Calculated properties

crystal, system, theory, remark, ΔG_RC relative to isolated reactants (T = 25 °C) [kJ/mol], "Gibbs energy of the intermediate relative to the separated reactants (with the bond whole and no new group other than water on the metal after the oxidant has split, 25 °C) [kJ/mol]", "relative free energy of TS2 at 25 °C (In-P cleavage, separated reactants taken as zero) [kJ/mol]", Gibbs free energy change from the separated reactants to the product complex at 25 °C [kJ/mol]
oxidation of the In–P bond in the InP cluster model In(OH)₂(H₂O)-PH₂ by Cl₂ in aqueous solution, "microsolvated by 3 additional H2O, c(etchant) = 1 mol/L, oxidation in multiple steps", r2SCAN-D4/SMD//B3LYP-D4, this method missed its lab check; includes the metal's uptake of water; the metal may hold too few waters, -3.9, -237.4, -226.8, -358.2